Simulation summary

When a shorted ferroelectric capacitor with P4mm PbZr0.5Ti0.5O3(001) meeting the terminal Co plane of CoAl(001) at both interfaces (16 cation planes thick, ending in (Zr,Ti)O2 below and PbO above, ordered alloy, CsCl-type CoAl strained to fit the film, abrupt single-domain model, polarized away from the top interface, at the interface that the polarization points toward) is calculated with r2SCAN+rVV10 (remark: not checked against measurements), the areal density of contacts between oxygen in the film and cobalt in the electrode is 12.6 per nm², the shortest distance from a film oxygen atom to an electrode cobalt atom is 1.96 angstrom, the avg. contact length, film O to electrode Co is 1.96 angstrom, the areal density of contacts between titanium in the film and cobalt in the electrode is 12.6 per nm², the shortest distance from a film titanium atom to an electrode cobalt atom is 2.57 angstrom and the avg. contact length, film Ti to electrode Co is 2.58 angstrom.